First-principles data

europium monosilicide (Cmcm, no. 63)
functional: r2SCAN meta-GGA
log moment slope with log volume: 0.02
hydrostatic bulk modulus: 54.0 GPa

As4CdSi2Zn (I-4, no. 82)
functional: r2SCAN meta-GGA
electron mass (in the ab plane): 0.11 m_e
electron mass (along c): 0.12 m_e

Ba3Cu2Zn2As4 (P-3m1)
functional: r2SCAN+rVV10
nearest neighbours (Cu–As): 2.48 Å
nearest neighbours (Zn–As): 2.57 Å
nearest neighbours (Ba–As): 3.27 Å

Y-Ru-Ir compound Y4RuIr3 (P4/mmm, no. 123)
functional: r2SCAN meta-GGA
remark: metallic, and in good metals electrons carry most of the heat
bulk over shear modulus: 2.80
longitudinal sound speed: 4.29 km/s
transverse sound speed: 2.11 km/s
mean sound speed: 2.37 km/s
Debye temperature: 261 K
minimum lattice thermal conductivity: 0.65 W/(m K)

Cs2S2TeTi (Cmcm, no. 63)
functional: HSE06 hybrid DFT
calculated band gap: 1.81 eV

V-Rh-Pd compound V2RhPd (P4/mmm, no. 123)
functional: r2SCAN meta-GGA
field gradient Vzz (V): 2.29 ×10²¹ V/m²
field gradient's asymmetry (V): 0.20
quadrupole coupling size (V): 2.89 MHz
highest NQR line (V): 0.616 MHz
field gradient Vzz (Rh): 2.33 ×10²¹ V/m²
field gradient's asymmetry (Rh): 0.00

Mg-Ni-In compound Mg4Ni3In8 (P-4m2, no. 115)
functional: r2SCAN meta-GGA
unscreened plasma energy of free electrons: 5.85 eV
least unscreened plasma energy over polarisations: 4.91 eV
lowest plasmon: 11.94 eV
plasmonic quality −ε1/ε2 at 633 nm: 1.1
sunlight absorbed by an opaque piece: 21 %
daylight through a 10 nm film: 21 %

Al2F2GeO4 (Pnma, no. 62)
functional: r2SCAN meta-GGA
bulk modulus: 145 GPa

Pt5Cu2Al (Pbam)
functional: r2SCAN meta-GGA
mean Bader basin volume (Pt): 17.7 Å³
mean Bader basin volume (Cu): 10.0 Å³
mean Bader basin volume (Al): 4.7 Å³

PdAg4Au5 (P-1)
functional: r2SCAN meta-GGA
field gradient Vzz (Pd): 2.07 ×10²¹ V/m²
field gradient's asymmetry (Pd): 0.29
quadrupole coupling size (Pd): 33.0 MHz
highest NQR line (Pd): 9.75 MHz

calcium scandium bismuth arsenide (Ca2Sc2Bi2As) (I4/mmm, no. 139)
functional: r2SCAN+rVV10
interband ε2 (3 eV): 13
interband ε2 (5 eV): 5.8

Hf-V-Ga compound HfV2Ga4 (I4/mmm, no. 139)
functional: r2SCAN meta-GGA
magnetic moment: 0.00 μB/atom

yttrium iridium silicide (Y2IrSi) (Amm2, no. 38)
functional: r2SCAN meta-GGA
states at the Fermi level: 0.57 per eV per atom

rubidium lithium calcium bromide (RbLiCaBr4) (P2_1/m, no. 11)
functional: r2SCAN+rVV10
mean Bader charge (Rb): 0.86 e
mean Bader charge (Li): 0.88 e
mean Bader charge (Ca): 1.59 e
mean Bader charge (Br): -0.83 e

ClF6GeTl (P1, no. 1)
functional: r2SCAN meta-GGA
calculated least direct gap: 1.86 eV
calculated band gap with spin-orbit coupling: 1.80 eV

Rb3Sr2PuO6 (C2/m)
functional: r2SCAN+U
calculated band gap: 1.92 eV